First-principles data

At the hybrid DFT (HSE06) level, substitutional Bi on the Sn site (Bi_Sn) (site 3 of 7) in Sn7Ge3Si4 (space group Cm) (1 in 21) shows a density of states N(E) averaged over approximately E_F ± 0.4 eV of 0.171 states/eV per atom.
At the hybrid DFT (HSE06) level, RbUCuS3 (space group Cmcm) shows a density of states N(E) averaged over approximately E_F ± 0.4 eV of 0.000 states/eV per atom and a largest local magnetic moment (spin contribution) of 1.908 Bohr magnetons.
At the DFT-PBEsol level, substitutional As on the Sn site (As_Sn) in V3Sn (space group P4/mmm) (1 in 8) shows a density of states N(E) averaged over approximately E_F ± 0.4 eV of 0.933 states/eV per atom.
According to DFT-PBEsol, a neutral Nb vacancy (next to 4 Al, 6 Nb and 4 W) in Nb5W4Al (space group P4/mmm) (40-atom cell) has a density of states N(E) averaged over approximately E_F ± 0.4 eV of 0.685 states/eV per atom.
At the WC level, a neutral Cu monovacancy (V_Cu) in PdCuIn4 (space group I422) (24-atom cell) shows a density of states N(E) averaged over approximately E_F ± 0.4 eV of 0.412 states/eV per atom.
According to DFT-PBEsol, substitutional Zr on the Y site (Zr_Y) in YPdZn4 (space group F-43m) (1 in 4) has a density of states N(E) averaged over approximately E_F ± 0.4 eV of 0.550 states/eV per atom.
At the hybrid DFT (HSE06) level, a neutral In vacancy in Ti2Pd2InGa (space group P-6m2) (36-atom cell) shows a density of states N(E) averaged over approximately E_F ± 0.4 eV of 0.471 states/eV per atom.
At the optB88-vdW level, beta-MoGe2 (space group I4/mmm) shows a density of states N(E) averaged over approximately E_F ± 0.4 eV of 0.246 states/eV per atom.
At the vdW-DF-C09 level, a neutral Y monovacancy (V_Y) (next to 1 Au and 1 O) in Y4AuGaO (space group P21/m) (28-atom cell) shows a density of states N(E) averaged over approximately E_F ± 0.4 eV of 0.636 states/eV per atom.
At the hybrid DFT (HSE06) level, substitutional Na on the Ca site (Na_Ca) in Ca2Rh3CuSb4 (space group C222) (1 in 6) shows a density of states N(E) averaged over approximately E_F ± 0.4 eV of 0.402 states/eV per atom.
At the DFT (r2SCAN) level, Ba2CaRuO6 (space group I4/m) (remark: not the ground state) shows a density of states N(E) averaged over approximately E_F ± 0.4 eV of 0.335 states/eV per atom, a degree of spin polarisation around E_F of 97.80 % and a largest local magnetic moment (spin contribution) of 1.390 Bohr magnetons.
According to DFT (r2SCAN), CdSn2ZnTe4 (space group P-1) has a density of states N(E) averaged over approximately E_F ± 0.4 eV of 0.253 states/eV per atom.
According to DFT-PBEsol, Zn substituting for Au in TiAu2 (space group I4/mmm) (1 in 18) has a density of states N(E) averaged over approximately E_F ± 0.4 eV of 0.737 states/eV per atom, a degree of spin polarisation around E_F of 22.63 %, a total spin moment per cell of 3.407 Bohr magnetons and a largest local magnetic moment (spin contribution) of 0.327 Bohr magnetons.
At the DFT-PBEsol level, substitutional Se on the S site (Se_S) in B1 ScS (1 in 16) shows a density of states N(E) averaged over approximately E_F ± 0.4 eV of 0.531 states/eV per atom.
According to DFT (r2SCAN), Se substituting for S (next to 2 Mn and 1 Ta) in a sheet of TaMn2S6 (1 in 18) has a density of states N(E) averaged over approximately E_F ± 0.4 eV of 0.287 states/eV per atom, a degree of spin polarisation around E_F of -58.73 %, a total spin moment per cell of 15.5 Bohr magnetons and a largest local magnetic moment (spin contribution) of 2.881 Bohr magnetons.
At the DFT-PBEsol level, a neutral Cu monovacancy (V_Cu) in CaY2Cu (space group P4/mmm) (32-atom cell) shows a density of states N(E) averaged over approximately E_F ± 0.4 eV of 1.332 states/eV per atom.
At the LDA (VWN) level, AgRh3Pt5 (space group Fmm2) shows a density of states N(E) averaged over approximately E_F ± 0.4 eV of 1.609 states/eV per atom.
At the HISS level, substitutional Al on the Ga site (Al_Ga) (next to 8 Ga, 2 Mg and 2 Zn) in ordered Mg0.5Zn0.5Ga3 (space group P4/mmm) (1 in 24) shows a density of states N(E) averaged over approximately E_F ± 0.4 eV of 0.313 states/eV per atom.
At the DFT-PBEsol level, La5Ge2Te (space group Fmmm) shows a density of states N(E) averaged over approximately E_F ± 0.4 eV of 1.153 states/eV per atom.
According to DFT-PBEsol, CaNb2Ir2 (space group I4/mmm) has a density of states N(E) averaged over approximately E_F ± 0.4 eV of 0.521 states/eV per atom, a Hill shear modulus of 53.81 GPa, a VRH-averaged elastic modulus E of 145.1 GPa, a C11 of 242.3 GPa, a C12 of 127.5 GPa and a C13 of 119.4 GPa.
At the r²SCAN+D3(BJ)-ATM+SOC level, a neutral interstitial He atom (He_i) in SrCuGe (space group P-6m2) (24-atom cell) (remark: doubtful) shows a density of states N(E) averaged over approximately E_F ± 0.4 eV of 0.502 states/eV per atom.
According to DFT (LDA), CoAl11 (space group P-3m1) has a density of states N(E) averaged over approximately E_F ± 0.4 eV of 0.506 states/eV per atom and a largest local magnetic moment (spin contribution) of 0.000 Bohr magnetons.
At the r²SCAN+SOC level, Ba3SrPd2Ag6Ga8 (space group Fmm2) shows a density of states N(E) averaged over approximately E_F ± 0.4 eV of 0.518 states/eV per atom.
At the DFT-PBEsol level, substitutional Bi on the Ge site (Bi_Ge) (next to 4 Ge, 1 Nb, 5 Si and 4 Ti) in Ti3NbGe5Si3 (space group P2) (1 in 15) shows a density of states N(E) averaged over approximately E_F ± 0.4 eV of 0.328 states/eV per atom.